Simulation summary

PET-MAD-S 1.6 (machine-learned potential) predicts that Y₃Sc₂Sb₃ in P6₃/mcm, no. 193 has a bulk modulus of 66 GPa.
PBEsol gives the (010) surface of InAlS2 in Ima2 (18.0 Å film) a surface energy of 0.45 J/m².
r²SCAN gives a neutral C interstitial (Cᵢ) in Sc₃ZnO in P6₃/m, no. 176 (cell size N_atoms = 30) a largest shift of a host atom of 0.253 Å.
r2SCAN+D3(BJ)-ATM gives Hf₂Zr₂S₅Te₃ in Pm, no. 6 a volume of 26.4 Å³ per atom.
PBEsol gives the (110) surface of Pb2Sn2SSe3 in P4mm (6.0 Å film) an electron affinity of 3.23 eV.
r2SCAN+SOC predicts that neutral W on the Mo site (WMo) (next to 1 Ge and 9 Si) in W₂Mo₂GeSi₇ in P4mm, no. 99 (cell size N_atoms = 48) has a density of states within about 0.4 eV of the Fermi level of 0.115 states/eV per atom.
r2SCAN+rVV10 predicts that a neutral vacant Se site (VSe) (site 2 of 3) in TaWSSe₃ in P6̄m2, no. 187 (cell size N_atoms = 36) has a mean outward shift of the defect site's first shell of neighbours of 0.205 Å and a largest shift of a host atom of 0.570 Å.
r²SCAN gives Pd2AgTe4 in Fd-3m a density of states within about 0.4 eV of the Fermi level of 0.557 states/eV per atom.